trigonal Bi$_{3}$Te$_{2}$Se (P$\bar{3}$m1, no. 164), neutral vacant selenium site, 36-atom cell, from the pure elements; hybrid DFT (HSE06) (remark: doubtful: it includes the strain energy of another functional's geometry); E$_{f}$ 2.09 eV